DFT results

H-elimination step cyclo[CH(CH2CH3)CH2CH2CH2CH2CH2]* → cyclo[C(CH2CH3)CH2CH2CH2CH2CH2]* + H* on an Ru(0001) slab by harmonic transition-state theory on rev-vdW-DF2 (remark: this method missed its lab check on barriers) -> log10(k_1/s⁻¹), forward step, T = 200 °C 4.5, log10(k_1/s⁻¹), forward step, T = 300 °C 6.0, log10(k_1/s⁻¹), forward step, T = 400 °C 7.1, base-10 logarithm of the per-site reverse rate constant in s⁻¹ at 300 °C and unit coverages 6.2, log10 of the reactive uptake coefficient per gas-surface collision at T = 300 °C -2.5
BH2Cl* → BH2* + Cl* on Mo(111) by harmonic transition-state theory on RPBE//rev-vdW-DF2 -> log10(k_1/s⁻¹), forward step, T = 200 °C 12.4, log10(k_1/s⁻¹), forward step, T = 300 °C 12.5, log10(k_1/s⁻¹), forward step, T = 400 °C 12.5, base-10 logarithm of the per-site reverse rate constant in s⁻¹ at 300 °C and unit coverages 2.6, log10 of the reactive uptake coefficient per gas-surface collision at T = 300 °C 0.0